Computed values

Q: What does r²SCAN give for an interstitial H atom in Ti4NbN5 (C2/m, monoclinic)?
A: The total magnetic moment of the cell with one extra H atom relative to the pristine cell is 0.00 μB.

Q: What does r²SCAN give for an interstitial H atom in YMg2 (Cmcm, orthorhombic)?
A: The total magnetic moment of the cell with one extra H atom relative to the pristine cell is -0.91 μB.

Task: estimate the r²SCAN result for interstitial H in C14 MgCo2 (P63/mmc).
Answer: total magnetic moment of the cell with one extra H atom relative to the pristine cell -0.15 μB and total moment difference M_tot(host) − M_tot(host + one H atom) 0.15 μB

Q: What does r²SCAN give for an interstitial H atom in orthorhombic MgSiN2 (Pna21, orthorhombic)?
A: The total magnetic moment of the cell with one extra H atom relative to the pristine cell is 1 μB.

Task: estimate the r²SCAN result for an interstitial H atom in Fe3Sn (Pm-3m, cubic).
Answer: total magnetic moment of the cell with one extra H atom relative to the pristine cell 0.09 μB and total moment difference M_tot(host) − M_tot(host + one H atom) -0.09 μB

Task: estimate the r²SCAN result for an interstitial H atom in YFeNi4 (Cmmm, orthorhombic).
Answer: total magnetic moment of the cell with one extra H atom relative to the pristine cell 0.04 μB and total moment difference M_tot(host) − M_tot(host + one H atom) -0.04 μB

Task: estimate the r²SCAN result for an interstitial H atom in Nb5Co (Cmmm, orthorhombic).
Answer: total magnetic moment of the cell with one extra H atom relative to the pristine cell 0.00 μB

Task: estimate the r²SCAN result for an interstitial H atom in TiTaC2 (P63/mmc, hexagonal).
Answer: total magnetic moment of the cell with one extra H atom relative to the pristine cell 0.00 μB

Task: estimate the revTPSS result for an interstitial H atom in CrB-type NiB.
Answer: total magnetic moment of the cell with one extra H atom relative to the pristine cell 0.00 μB

Q: What does r²SCAN give for an interstitial H atom in BaNi5Ge3 (Cmcm, orthorhombic)?
A: The total magnetic moment of the cell with one extra H atom relative to the pristine cell is 0.00 μB.

Task: estimate the BEEF-vdW result for interstitial H in KW7N12 (P-31m).
Answer: total magnetic moment of the cell with one extra H atom relative to the pristine cell 0.00 μB

Q: What does r²SCAN give for an interstitial H atom in Lu2PtGe6 (C2/m, monoclinic)?
A: The total magnetic moment of the cell with one extra H atom relative to the pristine cell is 0.00 μB.

Task: estimate the r²SCAN result for interstitial H in B2 NiGa (Pm-3m).
Answer: total magnetic moment of the cell with one extra H atom relative to the pristine cell 0.00 μB

Q: What does r²SCAN give for interstitial H in Mg2Zr (P-3m1)?
A: The total magnetic moment of the cell with one extra H atom relative to the pristine cell is 0.00 μB.

Q: What does BEEF-vdW give for an interstitial H atom in Na4CaPd15 (P4/mmm, tetragonal)?
A: The total magnetic moment of the cell with one extra H atom relative to the pristine cell is 0.00 μB.

Task: estimate the r²SCAN result for an interstitial H atom in Ta2NbAl3B12 (P6/mmm, hexagonal).
Answer: total magnetic moment of the cell with one extra H atom relative to the pristine cell 0.00 μB

Task: estimate the r²SCAN result for an interstitial H atom in ZrAs2 (Pnma, orthorhombic).
Answer: total magnetic moment of the cell with one extra H atom relative to the pristine cell 0.00 μB

Task: estimate the r²SCAN result for an interstitial H atom in Ni3InGa2 (P6/mmm, hexagonal).
Answer: total magnetic moment of the cell with one extra H atom relative to the pristine cell 0.00 μB

Task: estimate the BEEF-vdW result for an interstitial H atom in CoNiBeSi (F-43m, cubic).
Answer: total magnetic moment of the cell with one extra H atom relative to the pristine cell -3.68 μB

Q: What does r²SCAN give for an interstitial H atom in MgZnSiO4 (Imma, orthorhombic)?
A: The total magnetic moment of the cell with one extra H atom relative to the pristine cell is 0.96 μB.

Q: What does r²SCAN give for an interstitial H atom in Zr5C4N (R-3m, rhombohedral)?
A: The total magnetic moment of the cell with one extra H atom relative to the pristine cell is 0.00 μB.

Task: estimate the r²SCAN result for an interstitial H atom in Ni5Pt2Ge (Immm, orthorhombic).
Answer: total magnetic moment of the cell with one extra H atom relative to the pristine cell -1.04 μB and total moment difference M_tot(host) − M_tot(host + one H atom) 1.04 μB

Task: estimate the r²SCAN+rVV10 result for interstitial H in Tb6YTe8 (Fm-3m) (remark: 4f moments left out).
Answer: total magnetic moment of the cell with one extra H atom relative to the pristine cell 0.00 μB

Q: What does r²SCAN give for interstitial H in Pd3Be16Zn5 (P-43m)?
A: The total magnetic moment of the cell with one extra H atom relative to the pristine cell is 0.00 μB.